DFT results

Task: estimate the DD-r2SCAN result for Cd_Ga–Ga_i in GaN (in its lowest form at each charge) (remark: not checked against measurements).
Answer: V_rel (q = +2, EF = VBM) 20.8 Å^3, relaxation volume for q = +2, EF at the CBM 32.9 Å^3, ∂E^f/∂ε_biax, (001) plane, tensile ε > 0, q = +2, EF = VBM -394 meV/%, strain sensitivity of the defect formation energy under [100] uniaxial tensile stress, signed minimum over orientations (q = +2, Fermi level at VBM) -139 meV/% and maximum strain derivative of the defect formation energy over orientations, uniaxial tension along [100], charge state +2, Fermi level at the VBM -121 meV/%

Q: What does DD-r2SCAN give for N_O–Li_i in α-quartz SiO2 (P3221, trigonal) (net spin 1 μB at charge -1 and 0 μB at charge -2, in a metastable form at charge -1) (remark: one charge is never the lowest (negative U); the pair isn't bound at some charges; one vibration describes it poorly; such values missed their lab check)?
A: The Huang–Rhys factor S for relaxation in charge state -1 from the geometry of charge state -2 is 35, the effective phonon energy ħΩ in charge state -1, along the -1/-2 configuration coordinate is 61 meV, the Huang–Rhys factor S for relaxation in charge state -2 from the geometry of charge state -1 is 69, the effective phonon energy ħΩ in charge state -2, along the -1/-2 configuration coordinate is 37 meV and the spectral width of the emission at T = 0 K (h⁺ capture, initial q = -2) is 0.61 eV.

Task: estimate the DFT-HSE06 result for Na on Mg's site next to Na on Mg's site in MgO (Fm-3m) (charge 0, spin 1, about D2h symmetry, nucleus: O with 4 Mg at 2.05 to 2.19 Å and 2 Na at 2.30 Å, with the most spin, mean of 2 alike) (remark: HSE06, which gave the structure, may spread the hole too far).
Answer: isotropic hyperfine parameter a for ¹⁷O -16.5 MHz, ¹⁷O dipolar hyperfine coupling T (A∥ = a_iso + 2T) -50.8 MHz, ¹⁷O nuclear quadrupole coupling e²Qq/h -13.0 MHz, EFG asymmetry (Vxx − Vyy)/Vzz 0.08, net spin within the atom's Voronoi cell 0.666 electrons and s-projected spin magnetization within the atom's PAW sphere 0.009 electrons

Task: estimate the r2SCAN+rVV10 result for a tetragonal P42/nmc Hf0.5Zr0.5O2 (100) film sandwiched between Rh(110) electrodes under short-circuit conditions (8 cation planes thick, ordered alloy, clamped to the polar phase's lattice, pseudocubic indices, fourfold axis in the plane along the polar phase's long axis, fcc Rh strained to fit the film, abrupt single-domain model, at the narrower of its two interfaces) (remark: not checked against measurements; the film didn't stay uniform, so its phase and any polarization are only the starting ones; the film reconstructed here).
Answer: areal density of O(film)–Rh(electrode) contacts 7.6 per nm², min. contact length (film O to electrode Rh) 2.00 angstrom, average O(film)–Rh(electrode) contact distance 2.06 angstrom, areal density of Zr(film)–Rh(electrode) contacts 11.4 per nm², min. contact length (film Zr to electrode Rh) 2.83 angstrom and average Zr(film)–Rh(electrode) contact distance 3.31 angstrom

Task: estimate the harmonic transition-state theory on r2SCAN+rVV10//rev-vdW-DF2 result for the reaction NiCp(NO)* → Ni(Cp)* + NO* on Al/Ni-terminated NiAl(110) precovered with 3.0 (Cp) per nm² (1.64 nm² cell) (remark: the same calculation in rev-vdW-DF2 missed its lab check on clean surfaces' barriers; any barrier to entering the layer is left out; may be too fast, as any rise to the separated fragments isn't counted).
Answer: log10 of the reactive sticking coefficient at 300 °C, neglecting site blocking by the layer 0.0

Q: What does DFT-HSE06 give for V_O near the a-SiO2/β-Ga2O3(-201) interface (6.1 Å into the β-Ga2O3 from interface 1, at a site bonded to 4 Ga) (remark: one site in one model)?
A: The net spin moment, q = +2 is 0.00 μB and the nearest Ga–Ga spacing across the vacancy for q = +2 is 3.36 angstrom.

Q: What does r2SCAN + harmonic transition-state theory give for Cl_i diffusion in VN (P-6m2, hexagonal) (at rest Cl takes a site of N and pushes that atom out, in the fastest direction, along [001], under 1 bar of Cl2, as if the solution stayed dilute and no compound formed) (remark: not checked against measurements; the lowest interstitial has a host atom off its site, which may take a high barrier to reach; in the undisturbed crystal it would dissolve less, bind to vacancies much more strongly and perhaps move faster; the small cell strains the interstitial, raising its energy; the small cell strains the saddle, raising its energy; one saddle of the network is mostly a move of host atoms, with an assumed prefactor; a lower path may have been missed)?
A: The common logarithm of the permeability coefficient in atoms per metre per second at 100 °C is -168.6, the common logarithm of the permeability coefficient in atoms per metre per second at 400 °C is -85.8 and the common logarithm of the permeability coefficient in atoms per metre per second at 800 °C is -47.2.

Task: estimate the PBEsol ΔSCF on r2SCAN+rVV10 geometries result for an O atom (in ClMoO2; bonded to Mo, and to Si of the surface; one of 2 alike) of reacted MoO2Cl2 (split into ClMoO2 (on Si) and Cl (on Si)) on bare silicon (111) in the adatom and rest-atom (2×2) reconstruction (coverage 0.65 per nm²) (remark: not checked against measurements; the real surface's full reconstruction is left out; other products may be lower; less sure, as electrons probably drifted into a level that the hole pulls down).
Answer: O 1s BE shift (reference: O attached to Mo in MoO2Cl2 vapor) -2.71 eV

Q: What does r2SCAN ΔSCF give for the point defect Li_In in InP (charge -2, atom: P with 1 Li at 2.43 Å and 3 In at 2.52 Å, 2.4 Å from the defect) (remark: such values missed their lab check, which had only other elements; one k-point can split like atoms by about 0.3 eV)?
A: The EB(P 2p) − EB(P 2p, perfect crystal) is -1.02 eV, the P 2p initial-state CLS vs. defect-free bulk is -1.08 eV and the final-state relaxation contribution to the P 2p BE shift from the perfect-lattice value is 0.06 eV.

Task: estimate the DFT-r2SCAN result for O on C's site with added H near the interface of nitrided SiO2 on the polar faces of 4H-SiC (3.3 Å into the 4H-SiC from interface 1, the Si face, (0001), of 4H-SiC against nitrided SiO2) (remark: one site in one model; not checked against measurements).
Answer: Eb(H) at constant q = +2 (vs. free H atom, Eb > 0 means bound) -0.55 eV, Eb(H) at constant q = +1 (vs. free H atom, Eb > 0 means bound) 2.37 eV, Eb(H) at constant q = 0 (vs. free H atom, Eb > 0 means bound) 1.97 eV, Eb(H) (free-atom reference, EF = EV of 4H-SiC, positive if bound) 0.89 eV, E_bind(H) (isolated-atom reference, exothermic positive, EF at midgap of 4H-SiC) 2.19 eV and BE w.r.t. free H atom (positive = bound, EF at 4H-SiC CB edge) 1.97 eV

Q: What does RPBE on r2SCAN geometries give for the point defect Sb_Ru in RuAl (Pm-3m, cubic) (remark: not checked against measurements; may not be converged with the cell's size)?
A: The Sb impurity formation energy, referenced to bulk Sb and bulk Ru is 1.62 eV.

Q: What does DFT-r2SCAN give for F_C–V_Si in 4H-SiC (4H polytype, charge -2, C1 but nearly Cs symmetry)?
A: The F-Si bond distance at the defect site is 1.629 angstrom and the net spin magnetic moment is 1 μB.